Ta2WMoAl12 in Pmmm, neutral Al vacancy (site 2 of 6), 32-atom cell, from the pure elements / LAK (remark: doubtful: it includes the strain energy of another functional's geometry) / formation energy 0.82 eV
arsenic(III) telluride, neutral vacancy on the Te sublattice (V_Te) (site 2 of 2) in a sheet, Te-rich case, periodic cell with 30 atoms / DFT (r2SCAN) / formation energy 0.60 eV
InGa2As3 in Cm, neutral antisite Ga on the In sublattice (Ga_In), 30-atom supercell, referenced to the pure elements / DFT-LDA / formation energy -0.20 eV
TiCrC2 in R-3m, neutral Cr vacancy, 28-atom cell, from the pure elements / r2SCAN+rVV10 / formation energy 4.64 eV
ScAlN2 in P4/mmm, neutral vacancy on the Sc sublattice (V_Sc), 32-atom supercell, referenced to the pure elements / DFT-LDA (remark: doubtful: it includes the strain energy of another functional's geometry) / formation energy 9.80 eV
copper gallium disulfide in P4/mmm, neutral antisite S on the Cu sublattice (S_Cu), 32-atom supercell, referenced to the pure elements / PET-OMat-S (machine-learned potential) / formation energy 1.39 eV
ZrHf3O8 in Pmmm, neutral O vacancy (site 4 of 4), 24-atom cell, from the pure elements / AM05 / formation energy 7.16 eV
L12 TaCo3, neutral vacancy on the Ta sublattice (V_Ta), Co-rich case, periodic cell with 32 atoms / DFT (PBEsol) / formation energy 3.65 eV